First-principles data

Crystal & Case & Method & Remark & Result \\
\hline
Al substituting for In near the a-Al2O3/a-In3GaZn2O8 interface & 0.1 Å into the amorphous Al2O3 from interface 1, at a site bonded to 5 O & DFT-HSE06 & one site in one model; a metastable level; the glass itself may hold the carrier; this method missed its lab check & +1/0 trap level above the valence band edge of amorphous In3GaZn2O8 0.78 eV; conduction band minimum of amorphous In3GaZn2O8 minus the (+1/0) charge transition level 1.48 eV; +1/0 trap level above the valence band edge of amorphous Al2O3 0.61 eV; conduction band minimum of amorphous Al2O3 minus the (+1/0) charge transition level 4.83 eV \\
C substituting for O near the a-HfO2/a-In3GaZn2O8 interface & 6.4 Å into the amorphous In3GaZn2O8 from interface 2 & TASK & one site in one model; the glass itself may hold the carrier; includes a wider rearrangement of the stack; the same calculation in HSE06 missed its lab check & +6/+4 trap level above the valence band edge of amorphous In3GaZn2O8 1.34 eV \\